HSE12s run on intermetallic La₃Cu₈Zn (P3m1, No. 156) finished: density of electronic states g(E) within roughly 0.4 eV on either side of the Fermi level = 0.469 states/eV per atom
AM05 run on intermetallic Pd₅Au (C2/m, No. 12), (100) surface, t_film = 4.5 Å finished: density of electronic states g(E) within roughly 0.2 eV on either side of the Fermi level = 2.207 states/eV per atom